When the (0001) surface of Co6Sn4B (P63/mmc) (ending in 2 Sn over 3 Co and, on the other side, ending in 3 Co over Sn) is calculated with DFT-r2SCAN, the average surface energy of the two slab faces is 1.06 J/m² and the azimuthally averaged mean surface stress (tensile > 0) is 0.6 N/m. When kappa-phase Zr$_{9}$Mo$_{4}$O$_{3}$ (11-20) (terminated by Zr over 2 Zr and, on the other side, terminated by Mo over Zr$_{3}$Mo$_{2}$O) is calculated with DFT-r2SCAN, the average surface energy of the two slab faces is 2.01 J/m² and the azimuthally averaged mean surface stress (tensile > 0) is 2.1 N/m. We ran DFT-r2SCAN on CaAu$_{3}$Al$_{7}$ (0001) (No. 167) (terminated by Ca over 3 Al and, on the other side, terminated by 3 Al over Au$_{3}$Al) and found that its average surface energy of the two slab faces is 1.39 J/m² and its azimuthally averaged mean surface stress (tensile > 0) is 0.3 N/m. We ran DFT-r2SCAN on Ba$_{2}$CaWO$_{6}$ (001) (No. 87) (terminated by O over 2 Ba and, on the other side, terminated by CaWO$_{4}$ over O) and found that its average surface energy of the two slab faces is 1.07 J/m², its height of occupied surface states above the valence-band maximum (VBM) is 1.02 eV and its azimuthally averaged mean surface stress (tensile > 0) is 1.4 N/m. We ran DFT-r2SCAN on Ta$_{6}$C$_{3}$N (10-10) (No. 146) (terminated by Ta$_{2}$C (out of Ta$_{6}$C$_{3}$N) over Ta$_{6}$C$_{3}$N and, on the other side, terminated by Ta$_{4}$C$_{2}$N (out of Ta$_{6}$C$_{3}$N) over Ta$_{6}$C$_{3}$N) and found that its average surface energy of the two slab faces is 3.39 J/m² and its azimuthally averaged mean surface stress (tensile > 0) is 0.5 N/m. When the (110) surface of Cu2C3S3 (P-1) (ending in Cu over S and, on the other side, ending in S over S and CuCS) is calculated with DFT-r2SCAN, the average surface energy of the two slab faces is 0.24 J/m² and the azimuthally averaged mean surface stress (tensile > 0) is 0.7 N/m. When SrCaAuBi (111) (No. 216) (terminated by half a layer of Au over Sr and, on the other side, terminated by half a layer of Au over Ca) is calculated with r²SCAN+rVV10, the average surface energy of the two slab faces is 0.65 J/m² and the azimuthally averaged mean surface stress (tensile > 0) is 0.8 N/m. We ran DFT-r2SCAN on FeCoAl (0001) (No. 156) (terminated by Al over Co and, on the other side, terminated by Co over Al) and found that its average surface energy of the two slab faces is 2.43 J/m² and its azimuthally averaged mean surface stress (tensile > 0) is 0.1 N/m.